Calculated properties

At the hybrid DFT (HSE06) level, Hg3ZnF4 (P21/c) shows a calculated min. direct gap of 2.70 eV.